Simulation summary

[r²SCAN+U] PuPtPb2O6 [#12]: lead 6s occupation number per atom = 1.8, band center ε_6s − E_F of occupied Pb states = -6.43 eV, lead 6p occupation number per atom = 0.9, band center ε_6p − E_F of occupied Pb states = -4.03 eV, platinum 5d occupation number per atom = 8.0, band center ε_5d − E_F of occupied Pt states = -2.85 eV
[DFT (r2SCAN)] LaPt2In2 [P21/m]: indium 5s occupation number per atom = 1.1, band center ε_5s − E_F of occupied In states = -5.97 eV, indium 5p occupation number per atom = 2.0, band center ε_5p − E_F of occupied In states = -3.21 eV
[r²SCAN+U] VTlCs2OF5 [#107]: cesium 5p occupation number per atom = 5.9, centroid of the occupied Cs 5p PDOS (E_VBM = 0) = -7.53 eV, thallium 6s occupation number per atom = 1.8, centroid of the occupied Tl 6s PDOS (E_VBM = 0) = -3.36 eV, thallium 6p occupation number per atom = 0.5, centroid of the occupied Tl 6p PDOS (E_VBM = 0) = -5.21 eV
[r²SCAN+rVV10] Fr2AuAsCl6 [Fm-3m]: arsenic 4s occupation number per atom = 1.9, centroid of the occupied As 4s PDOS (E_VBM = 0) = -10.57 eV, arsenic 4p occupation number per atom = 2.3, gold 5d occupation number per atom = 9.7, centroid of the occupied Au 5d PDOS (E_VBM = 0) = -2.89 eV, chlorine 3p occupation number per atom = 5.5
[DFT (r2SCAN)] SrScAg2 [P4/mmm]: scandium 3d occupation number per atom = 1.9, band center ε_3d − E_F of occupied Sc states = -1.61 eV, silver 4d occupation number per atom = 9.8, band center ε_4d − E_F of occupied Ag states = -5.17 eV
[DFT (r2SCAN)] Ga3Zn4NiSr2 [#115]: gallium 4p occupation number per atom = 3.3, band center ε_4p − E_F of occupied Ga states = -2.30 eV
[DFT (r2SCAN)] Rh3PdNa3O8 [#166]: palladium 4d occupation number per atom = 8.0, centroid of the occupied Pd 4d PDOS (E_VBM = 0) = -4.50 eV, rhodium 4d occupation number per atom = 7.3, centroid of the occupied Rh 4d PDOS (E_VBM = 0) = -2.35 eV, oxygen 2p occupation number per atom = 4.9, centroid of the occupied O 2p PDOS (E_VBM = 0) = -4.36 eV
[r²SCAN+rVV10] C5H5AgClN5O4 [#2]: silver 4d occupation number per atom = 9.8, centroid of the occupied Ag 4d PDOS (E_VBM = 0) = -2.28 eV, carbon 2p occupation number per atom = 2.3, centroid of the occupied C 2p PDOS (E_VBM = 0) = -5.67 eV, oxygen 2p occupation number per atom = 4.7, centroid of the occupied O 2p PDOS (E_VBM = 0) = -3.89 eV
[DFT (r2SCAN)] Y3Ca5S8 [#166]: yttrium 4d occupation number per atom = 2.1, sulfur 3p occupation number per atom = 5.1, band center ε_3p − E_F of occupied S states = -4.99 eV
[DFT (r2SCAN)] Pt2ZrSc2 [#127]: scandium 3d occupation number per atom = 1.7, band center ε_3d − E_F of occupied Sc states = -2.49 eV, zirconium 4d occupation number per atom = 3.1, band center ε_4d − E_F of occupied Zr states = -2.06 eV, platinum 5d occupation number per atom = 9.0, band center ε_5d − E_F of occupied Pt states = -3.96 eV
[DFT (r2SCAN)] Au14MnSb [#38]: antimony 5p occupation number per atom = 3.6, band center ε_5p − E_F of occupied Sb states = -4.55 eV
[DFT (r2SCAN)] Y3Cu6Ga5 [Immm]: gallium 4p occupation number per atom = 2.6, band center ε_4p − E_F of occupied Ga states = -2.83 eV
[r²SCAN+rVV10] C15H18ClNO2 [P-1]: nitrogen 2p occupation number per atom = 3.7, centroid of the occupied N 2p PDOS (E_VBM = 0) = -5.81 eV, chlorine 3p occupation number per atom = 5.1, centroid of the occupied Cl 3p PDOS (E_VBM = 0) = -3.41 eV
[DFT (r2SCAN)] SnIn3Cu4 [#25]: copper 3d occupation number per atom = 9.7, band center ε_3d − E_F of occupied Cu states = -3.37 eV, indium 5s occupation number per atom = 1.3, band center ε_5s − E_F of occupied In states = -5.23 eV, indium 5p occupation number per atom = 2.2, band center ε_5p − E_F of occupied In states = -3.65 eV
[r²SCAN+rVV10] SnNi5Te2 [#139]: nickel 3d occupation number per atom = 8.9, band center ε_3d − E_F of occupied Ni states = -2.12 eV, tin 5s occupation number per atom = 1.4, band center ε_5s − E_F of occupied Sn states = -8.98 eV, tin 5p occupation number per atom = 3.1, band center ε_5p − E_F of occupied Sn states = -4.71 eV
[DFT (r2SCAN)] BaYPd2In4 [Amm2]: barium 5p occupation number per atom = 5.9, band center ε_5p − E_F of occupied Ba states = -13.64 eV, yttrium 4d occupation number per atom = 1.9, band center ε_4d − E_F of occupied Y states = -2.36 eV, palladium 4d occupation number per atom = 9.4, band center ε_4d − E_F of occupied Pd states = -3.30 eV
[r²SCAN+rVV10] Mg4FrSb3 [#123]: antimony 5s occupation number per atom = 1.8, centroid of the occupied Sb 5s PDOS (E_VBM = 0) = -8.65 eV, antimony 5p occupation number per atom = 4.8, centroid of the occupied Sb 5p PDOS (E_VBM = 0) = -1.69 eV
[DFT (r2SCAN)] TlPb4Sb3O13 [R3m]: thallium 6s occupation number per atom = 0.8, centroid of the occupied Tl 6s PDOS (E_VBM = 0) = -5.50 eV, thallium 6p occupation number per atom = 0.7, centroid of the occupied Tl 6p PDOS (E_VBM = 0) = -3.40 eV, lead 6s occupation number per atom = 1.8, centroid of the occupied Pb 6s PDOS (E_VBM = 0) = -5.44 eV
[DFT (r2SCAN)] RuIr5Ga6 [Immm]: ruthenium 4d occupation number per atom = 7.5, band center ε_4d − E_F of occupied Ru states = -2.71 eV, iridium 5d occupation number per atom = 8.1, band center ε_5d − E_F of occupied Ir states = -3.54 eV, gallium 4s occupation number per atom = 1.0, band center ε_4s − E_F of occupied Ga states = -8.57 eV
[DFT (r2SCAN)] Zn2SrRb3F9 [#164]: rubidium 4p occupation number per atom = 6.0, centroid of the occupied Rb 4p PDOS (E_VBM = 0) = -8.00 eV, zinc 3d occupation number per atom = 10, centroid of the occupied Zn 3d PDOS (E_VBM = 0) = -2.87 eV, fluorine 2p occupation number per atom = 5.8, centroid of the occupied F 2p PDOS (E_VBM = 0) = -2.08 eV
[r²SCAN+U] WMn2Ba3O9 [#164]: barium 5p occupation number per atom = 5.9, band center ε_5p − E_F of occupied Ba states = -11.34 eV, manganese 3d occupation number per atom = 5.0, band center ε_3d − E_F of occupied Mn states = -3.76 eV, tungsten 5d occupation number per atom = 3.1, band center ε_5d − E_F of occupied W states = -5.38 eV
[r²SCAN+rVV10] C13H10N4O [#2]: carbon 2p occupation number per atom = 2.7, centroid of the occupied C 2p PDOS (E_VBM = 0) = -5.01 eV, hydrogen 1s occupation number per atom = 0.7, centroid of the occupied H 1s PDOS (E_VBM = 0) = -5.35 eV, oxygen 2p occupation number per atom = 4.6, centroid of the occupied O 2p PDOS (E_VBM = 0) = -2.85 eV
[r²SCAN+rVV10] LiTlGa2Cl8 [R-3]: chlorine 3p occupation number per atom = 5.4, centroid of the occupied Cl 3p PDOS (E_VBM = 0) = -1.28 eV
[DFT (r2SCAN)] Ir7La4Ge6 [#229]: germanium 4s occupation number per atom = 1.4, band center ε_4s − E_F of occupied Ge states = -9.17 eV, germanium 4p occupation number per atom = 2.8, band center ε_4p − E_F of occupied Ge states = -3.60 eV
[r²SCAN+rVV10] CeLiIBr4 [#12]: cerium 5d occupation number per atom = 2.0, cerium 4f occupation number per atom = 1.0, centroid of the occupied Ce 4f PDOS (E_VBM = 0) = -0.89 eV, iodine 5p occupation number per atom = 5.1, centroid of the occupied I 5p PDOS (E_VBM = 0) = -1.15 eV, bromine 4p occupation number per atom = 5.4
[DFT (r2SCAN)] Fe2Ce5B6 [#166]: boron 2p occupation number per atom = 2.4, band center ε_2p − E_F of occupied B states = -4.53 eV
[DFT (r2SCAN)] La2Pt4CuSi3 [P-4m2]: lanthanum 5d occupation number per atom = 2.2, band center ε_5d − E_F of occupied La states = -2.95 eV, lanthanum 4f occupation number per atom = 0.2, band center ε_4f − E_F of occupied La states = -2.33 eV, platinum 5d occupation number per atom = 9.0, band center ε_5d − E_F of occupied Pt states = -3.99 eV
[r²SCAN+U] VTiY2O6 [#14]: yttrium 4d occupation number per atom = 1.2, centroid of the occupied Y 4d PDOS (E_VBM = 0) = -5.48 eV, titanium 3d occupation number per atom = 1.9, centroid of the occupied Ti 3d PDOS (E_VBM = 0) = -5.77 eV, vanadium 3d occupation number per atom = 3.4, centroid of the occupied V 3d PDOS (E_VBM = 0) = -1.39 eV
[DFT (r2SCAN)] Ca2Au2InGa3 [Cm]: gold 5d occupation number per atom = 9.6, band center ε_5d − E_F of occupied Au states = -5.17 eV, indium 5s occupation number per atom = 1.3, band center ε_5s − E_F of occupied In states = -5.78 eV, indium 5p occupation number per atom = 2.4, band center ε_5p − E_F of occupied In states = -2.97 eV
[DFT (r2SCAN)] CuNi2Ti3 [#65]: titanium 3d occupation number per atom = 3.0, band center ε_3d − E_F of occupied Ti states = -2.00 eV, nickel 3d occupation number per atom = 8.8, band center ε_3d − E_F of occupied Ni states = -2.42 eV, copper 3d occupation number per atom = 9.6, band center ε_3d − E_F of occupied Cu states = -3.58 eV
[DFT (r2SCAN)] Y3CoB7 [Cmcm]: yttrium 4d occupation number per atom = 2.1, band center ε_4d − E_F of occupied Y states = -3.28 eV, cobalt 3d occupation number per atom = 7.7, band center ε_3d − E_F of occupied Co states = -2.57 eV, boron 2p occupation number per atom = 2.5, band center ε_2p − E_F of occupied B states = -4.06 eV
[DFT (r2SCAN)] YAg8In3 [P3m1]: indium 5p occupation number per atom = 2.4, band center ε_5p − E_F of occupied In states = -2.92 eV